{"compound": "RbNaAl2Bi2Sb6", "space_group": "Pmn21", "system": "temperature: 600, phases: crystal", "method": "r2SCAN+rVV10", "AIMD crystal volume at 600 K [Å^3/atom]": 33.80}
{"compound": "Li2CuVS4", "space_group": "P-42m", "system": "temperature: 600, phases: crystal", "method": "DFT (r2SCAN)", "AIMD crystal volume at 600 K [Å^3/atom]": 24.61}
{"compound": "NaAgIn2Se4", "space_group": "R-3m", "system": "temperature: 600, phases: crystal", "method": "r2SCAN+rVV10", "AIMD crystal volume at 600 K [Å^3/atom]": 23.91}